DFT results

r²SCAN run on orthorhombic Mn2FeSn3 in Cmmm, No. 65 finished: E_form = -0.01 eV per atom
r²SCAN+U run on monoclinic Rb3Pu2Br8 in C2/m, No. 12 finished: average Bader volume of Rb = 29.2 Å³, average Bader volume of Pu = 24.1 Å³, average Bader volume of Br = 43.8 Å³
r²SCAN run on LiRa4Bi3O12 in Im-3m finished: computed energy band gap = 0.86 eV
r²SCAN run on rhombohedral Cs2U3RuO12 in R-3m, No. 166 finished: valence-band separation Ev1 − Ev2 within the VBM spin channel = 0.52 eV
r²SCAN+rVV10 shifted to the HSE06 gap run on rhombohedral AcMgGeCl in R-3m, No. 166 finished: refractive index for 589 nm light polarised normal to the c axis = 4.44, n (E ∥ c, λ = 589 nm) = 4.39
r²SCAN run on monoclinic Sr2ZnGe2 in C2/m, No. 12 finished: density of states at the Fermi level = 0.074 per eV per atom
r²SCAN+rVV10 run on BaAg2AlSe4 in I222 finished: E_form = -1.00 eV per atom
r²SCAN run on triclinic C6H26As2Mn3N8S6 in P-1, No. 2 finished: Curie–Weiss temperature = -132 K
r²SCAN run on orthorhombic LaZnAl in Imma, No. 74 finished: mean Bader charge on lanthanum atoms = 1.09 e, mean Bader charge on zinc atoms = -0.73 e, mean Bader charge on aluminum atoms = -0.35 e
r²SCAN+rVV10 run on orthorhombic GaCrSe3 in Cmc21, No. 36 finished: intralayer electron effective mass = 5.5 m_e, n-type DOS effective mass = 8.3 m_e, effective density of states in the conduction band at room temperature = 6e+20 cm^-3, ΔE to next CB (same spin) = 0.15 eV, mh* = 0.80 m_e, hole effective mass parallel to the layers = 1.4 m_e
r²SCAN+rVV10 run on monoclinic Y4InTe2Se in P2/m, No. 10 finished: density of states at the Fermi level = 0.42 per eV per atom
r²SCAN run on Ca2YTaN4 in P2/m finished: elastic modulus c46 = 0.6 GPa